Simulation summary

formula, space group, functional, bulk modulus [GPa]
LiNbIrTl, No. 216, PBEsol, 166
LaAg₂Al₃, No. 191, HSE12s, 84
Ca₂NbN₃, No. 15, PBEsol, 124
NaBaLaCl₆, No. 143, MACE-MPA-0 (machine-learned potential), 33
In5GaP4Bi2, P3m1, PET-MAD-S 1.6 (machine-learned potential), 53
Hf₂GaAs₃, No. 115, SevenNet-0 (machine-learned potential), 108
TiPt5P, P4/mmm, PET-OMat-S (machine-learned potential), 213
MoNiGe, P-6m2, SevenNet-0 (machine-learned potential), 225